Crystal  Space group  System  Functional  Remark  Result  observed
CsNa2LaCl6  R3  -  SCAN+rVV10  -  formation energy per atom -2.42 eV atom⁻¹  -
Sn3Ge2C  I-4m2  uniaxial strain ε = +1% along [001]  DFT (r2SCAN)  without LO-TO splitting  highest-frequency Γ mode without LO–TO splitting 452 cm⁻¹  -
Ba2MgO3  P-3m1  -  SG4  -  min. optical phonon freq. at Γ (imag. as negative) 43.18 cm⁻¹; ⟨ε∞⟩ 4.480; isotropically averaged refractive index n(λ → ∞) 2.117; optical birefringence (extraordinary minus ordinary) -0.005  -
CaZnGa6  P4/mmm  -  r²SCAN+D3(BJ)  doubtful: it includes the strain energy of another functional's geometry  formation energy per atom -0.09 eV atom⁻¹  -
In5AlP4Sb2  P3m1  -  DFT-PBEsol  -  formation energy per atom -0.14 eV atom⁻¹  -
Ni3AuSn2  P6/mmm  at the lattice parameters of Ni3InSn2  DFT (r2SCAN)  -  mean distance to the closest neighbouring atom 2.612 Å; ⟨d⟩ from the Au site to its 6 NNs 2.639 Å  -
zinc(II) oxide  P63mc  +1% (11-20) biaxial strain, out-of-plane dimension fixed  hybrid DFT (HSE06)  -  mean distance to the closest neighbouring atom 1.991 Å; d_min(Zn–first shell) 1.990 Å; longest Zn bond length in the first coordination shell 1.996 Å  -
W2AuPd3  Pmm2  +2.4% uniaxial strain along [001]  hybrid DFT (HSE06)  without LO-TO splitting  highest-frequency Γ mode without LO–TO splitting 214 cm⁻¹  -
MgFe2O3  C2/m  -  r²SCAN+SOC  not the ground state  net magnetic moment μ 0.00 Bohr magnetons per atom  -
La2ZrInO  P4/mmm  -  MACE-MPA-0 (machine-learned potential)  -  second-order elastic constant C44 42.72 GPa; VRH Poisson's ratio 0.321; polycrystalline P-wave velocity 4.084 km s⁻¹; aggregate shear-wave velocity VS 2.097 km s⁻¹; θD from the mean sound velocity 243.4 K  -
NbCoSi  F-43m  -  hybrid DFT (HSE06)  -  calculated band gap Eg 1.57 eV  -
PtIr3  Cmmm  -  OFR2  -  electronic DOS in a window of about ±0.2 eV centered on the Fermi energy 1.197 states/eV per atom; ⟨vF⟩ 4.601 10⁵ m/s  -
Ag5Sn  R32  +1.2% isotropic strain within the (10-10) plane  r²SCAN+D3(BJ)-ATM  -  electronic DOS in a window of about ±0.2 eV centered on the Fermi energy 0.263 states/eV per atom; total energy per atom referenced to zero strain 1.989 meV per atom; average in-plane stress (σxx + σyy)/2 (tensile > 0) 1.533 GPa  -
AlB2-type zirconium boride  -  under +1.5% shear between [0001] and [1-100]  DFT (r2SCAN)  -  min. optical phonon freq. at Γ (imag. as negative) 445.0 cm⁻¹; electron-phonon coupling constant λ 0.126; electron MFP at 300 K 46.69 nm  -
Li2ZrP2  P-3m1  -  DFT-PBEsol  -  electronic DOS in a window of about ±0.2 eV centered on the Fermi energy 0.110 states/eV per atom; VRH shear modulus G 49.79 GPa; isotropic Young's modulus in the Voigt–Reuss–Hill (VRH) scheme 120.7 GPa; second-order elastic constant C11 145.4 GPa; second-order elastic constant C12 39.93 GPa; second-order elastic constant C13 37.57 GPa  -
Sc6YInO12  R-3  -  hybrid DFT (HSE06)  -  formation energy per atom -3.42 eV atom⁻¹  -
Mg2SiTe2Se2  Fmm2  -  HLE16  -  direction-averaged hole mass mh (harmonic mean) 1.354 m_0  -
Ba4MgTe5  R-3m  -  DD-r²SCANH  -  calculated direct band gap 3.181 eV  -
Y3Ru2In  P4/mmm  -  hybrid DFT (HSE06)  -  bulk modulus B0 92 GPa  -
ordered Ag2ZnSiSe1.5S2.5  P1  -  DFT-PBEsol  without LO-TO splitting  highest-frequency Γ mode without LO–TO splitting 498 cm⁻¹  -
Ag3Sn  P63/mmc  -  r²SCAN+rVV10  -  formation energy per atom 0.00 eV atom⁻¹  Ag3Sn (Pmmn): formation enthalpy = -16.8 kJ/mol (298 K)
ZrSnPt6  Fm-3m  -  DFT (r2SCAN)  -  polycrystalline P-wave velocity 4.447 km s⁻¹; aggregate shear-wave velocity VS 2.214 km s⁻¹; θD from the mean sound velocity 291.5 K  -
HP-Bi2O3  P31c  +0.8% biaxial strain in the (10-10) plane  DFT (LDA)  -  total energy per atom referenced to zero strain 0.722 meV per atom; average in-plane stress (σxx + σyy)/2 (tensile > 0) 0.929 GPa  -
LuSc3O6  R3  -  DD-r²SCANH  -  calculated direct band gap 7.275 eV  -
ordered Sr0.75Ca0.25S  Pm-3m  -  DFT-PBEsol  -  ⟨ε∞⟩ 4.940; isotropically averaged refractive index n(λ → ∞) 2.223; optical birefringence (extraordinary minus ordinary) 0.000  -
Al4PAs2Sb  R3m  at 6 GPa  DFT (LDA)  -  calculated direct band gap 0.737 eV  -
ScMnRh2  P4/mmm  -  DFT (r2SCAN)  -  net magnetic moment μ 1.12 Bohr magnetons per atom  -
Fe2Ni3Pd  P4/mmm  -  PBEsol+DMFT  -  maximum dynamically screened moment of a d shell in the paramagnetic state 2.309 Bohr magnetons; largest instantaneous d-shell magnetic moment 2.632 Bohr magnetons  -
Cu2MgGeTe4  I-42m  -  DFT-PBEsol  -  mean atomic volume 27.8 Å³/atom  -
ordered Ga0.75Al0.25Sb  Amm2  uniaxial strain ε = -1.2% along [001]  SOGGA  -  total energy per atom referenced to zero strain 0.756 meV per atom; σ_uniaxial (tensile > 0) -0.663 GPa  -
Ca4N2ClI  P-6m2  -  hybrid DFT (HSE06)  -  mean atomic volume 20.9 Å³/atom  -
silyl bromide  Cmc21  pressurized to 4 GPa  evGW@r²SCAN  -  calculated direct band gap 7.750 eV  -